First-principles data

## Mo₄Ir₃Rh in I4/mmm
BLYP results
density of states within about 0.4 eV of the Fermi level: 0.650 states/eV per atom

## Zr2InN in P63/mmc
DFT (PBEsol) results
resistivity from phonons at 300 K (in the basal plane): 28.25 μΩ cm
resistivity from phonons at 300 K (along c): 28.96 μΩ cm
electron-phonon coupling constant λ: 0.337
electrons' mean free path at 300 K: 7.600 nm

## Y₄Ti₄Sn₃Ge in I4mm
r2SCAN meta-GGA results
density of states within about 0.4 eV of the Fermi level: 0.592 states/eV per atom
spin polarisation near the Fermi level: -7.65 %
largest spin moment on one atom: 0.874 μB

## CuGeNO in Pmc2₁
HSE06 hybrid DFT results
calculated band gap: 2.4 eV